First-principles data

Calculations on the reaction O-H* + SiCl4 + NMe3 → O-SiCl3* + NMe3·HCl (first ligand exchange) on α-cristobalite SiO2(101) with 4.9 single silanols per nm² (1.63 nm² cell) with transition-state theory on HSE06-D3(BJ)//r²SCAN+rVV10 (remark: r2SCAN+rVV10 missed its lab check on barriers; a lower path may exist) yield a log10 of the rate constant (s⁻¹) for reaction from the adsorbed state at 100 °C of 1.1, a log10 of the rate constant (s⁻¹) for reaction from the adsorbed state at 200 °C of 3.2, a log10 of the rate constant (s⁻¹) for reaction from the adsorbed state at 300 °C of 4.6 and a log10 of the rate constant (s⁻¹) for reaction from the adsorbed state at 400 °C of 5.6.
Calculations on the etch step (*N)2(*NH)SiF + HF(g) → (*N)2SiF2···*NH2 (HF adding across the Si-N back bond (to *NH); biaxially strained by -4%) on (0001)-oriented β-Si3N4 covered by NH2 and NH species at respective areal densities of 6.0 and 6.0 per nm² (periodic slab with a lateral area of 1.38 nm²) with transition-state theory on HSE06-D3(BJ)//r²SCAN+rVV10 with a ωB97M-V cluster correction (remark: r2SCAN+rVV10 missed its lab check on barriers; a lower path may exist) yield a log10 of the rate constant in s⁻¹ for reaction from the adsorbed state at 25 °C of -19.7, a log10 of the rate constant in s⁻¹ for reaction from the adsorbed state at 250 °C of -5.9 and a log10 of the rate constant in s⁻¹ for reaction from the adsorbed state at 600 °C of 1.4.